compound & system & functional & remark & ΔG(separated reactants → product complex) at 25 °C [kJ/mol] \\
\hline
aqueous-phase Si–N bond breaking by H$_{3}$PO$_{4}$ in silicon nitride modeled by the SiF$_{3}$-N(SiH$_{3}$)$_{2}$ cluster & 3 additional explicit water molecules, 1 M etchant, associative mechanism & ωB97M-V/SMD//B3LYP-D4 & this method missed its lab check & -11.8 \\